DFT results

double perovskite Ba2MgWO6 (space group Fm-3m), temperature: 300, mass of: Mg, mass: 65.4 by Boltzmann equation in r²SCAN, with Mg's mass set to 65.4 -> orientation-averaged phonon thermal conductivity at 300 K from the Boltzmann transport equation using r²SCAN and a modified mass for one element 6.64 W/mK, lattice thermal conductivity along the most conductive direction at 300 K (BTE, r2SCAN, atomic mass of one element changed) 6.64 W/mK, smallest principal component of the lattice thermal conductivity tensor at 300 K from the Boltzmann transport equation with r²SCAN and a modified mass for one element 6.64 W/mK, r2SCAN-BTE phonon thermal conductivity anisotropy factor (highest/lowest direction) at 300 K after changing the atomic mass of one element 1.00, isotopically pure average lattice thermal conductivity at 300 K (r2SCAN, BTE, one element's mass changed) 6.73 W/mK, mean fractional linewidth ⟨Γ/ω⟩ at T = 300 K from the phonon BTE (r2SCAN, one element assigned a different mass) 1.39 %
triclinic Ag<sub>2</sub>CrF<sub>8</sub> (space group P-1), (111) surface plane by DFT (r2SCAN) (remark: perhaps lowered by a distortion) -> surface energy per unit area 0.23 J m-2
TlNbO4 (space group P2/c) by hybrid DFT (HSE06) -> κ<sub>L</sub> along a at 300 K (HSE06, BTE) 4.87 W/mK, lattice thermal conductivity along the b axis at 300 K from the Boltzmann transport equation with HSE06 3.04 W/mK, c-axis κ<sub>l</sub> at T = 300 K obtained by solving the BTE at the HSE06 level 6.54 W/mK, phonon mean free path at which the normalized cumulative κ<sub>L</sub> reaches 0.5 (BTE with HSE06, T = 300 K) 15.3 nm, orientation-averaged phonon thermal conductivity at 300 K excluding phonon-isotope scattering (BTE with the HSE06 hybrid functional) 4.83 W/mK, four-phonon scattering rate normalized to the total rate for heat-carrying phonons at 300 K (BTE at the HSE06 level) 6.2 %
rhombohedral MnInAlS<sub>4</sub> (space group R3m) by r²SCAN+rVV10 -> E<sub>form</sub> -1.00 eV atom⁻¹
Heusler Co<sub>2</sub>NbAl by DFT (r2SCAN) -> B<sub>0</sub> 201 GPa
AuAlSe2 (space group I-42d) by r²SCAN+rVV10 -> E<sub>form</sub> -0.53 eV atom⁻¹
L21 HoCu2In by r²SCAN+rVV10, with independent particles -> extinction coefficient κ of the film at a wavelength of 365 nm 2.37, n (film, λ = 365 nm) 2.47
rhombohedral Nb<sub>2</sub>Zn<sub>3</sub>Al (space group R-3m) by DFT (r2SCAN) -> V/N 14.9 A^3/atom